Q: What does MS1 give for Au$_{4}$Ta (space group I4/mmm)?
A: The average DOS within approximately ±0.4 eV of the Fermi level is 0.451 states/eV per atom.

Task: estimate the r2SCAN+rVV10 result for La2Pd3IrSn4 (space group C222).
Answer: average DOS within approximately ±0.4 eV of the Fermi level 0.552 states/eV per atom

Task: estimate the rVV10 result for niobium-site lead (PbNb) in 1T-NbTe$_{2}$ (with 11.1% lead) (remark: doubtful: the cells may differ in a second way, such as a distortion that only some of them made, so their differences needn't come from the stated change).
Answer: average DOS within approximately ±0.4 eV of the Fermi level 0.551 states/eV per atom

Q: What does rev-vdW-DF2 give for a neutral thallium-on-antimony antisite (TlSb) (site 2 of 2) in TlAuSb (space group Pna2$_{1}$) (24-atom supercell)?
A: The average DOS within approximately ±0.4 eV of the Fermi level is 0.361 states/eV per atom.